Crystal; Space group; Functional; Remark; Mixing enthalpy with respect to P63mc GaAs and P63mc GaSb [meV per atom]
ordered GaSb0.25As0.75; Cm, monoclinic; DFT-r2SCAN; -; 29.75
ordered GaSb0.5As0.5; Cm, monoclinic; DFT-HSE06; doubtful: it includes the strain energy of another functional's geometry; 33.73